| crystal | space group | case | method | cubic forces at classical thermal displacements percent of harmonic | four phonon percent of heat carrying phonons scattering | tunnelling percent of conductivity |
|---|---|---|---|---|---|---|
| CuF<sub>6</sub>InNi | P-31c | for T = 300 K | r2SCAN+U | 24 | 23 | 34 |
| MgHgS2 | P3m1 | at 300 K | r2SCAN | 27 | 29 | 3 |